Calculated properties

formula, space group, method, remark, result
(001)-oriented V3Sr4O10 surface, "I4/mmm, no. 139", DFT-r2SCAN, "on (001), next to O and Sr", r2SCAN E_act for H2_ads dissociation 0.30 eV; kinetic barrier to dissociative adsorption of H2 gas with the r2SCAN meta-GGA 0.198 eV; r²SCAN co-adsorption energy of adjacent H2 fragments 0.17 eV; r2SCAN transition-state energy for H2 dissociation 0.20 eV
(110)-oriented VRu2Ge surface, "Fm-3m, no. 225", DFT-r2SCAN, -, work function Φ 4.51 eV
BiSn2Ca5, "I4/mcm, no. 140", r2SCAN+rVV10, -, theoretical density 4.28 g/cm^3; ΔE vs. competing phases -3 meV atom⁻¹; cohesive energy 3.44 eV atom⁻¹
GaGdGe, "I41md, no. 109", DFT-r2SCAN, -, formation energy -0.70 eV atom⁻¹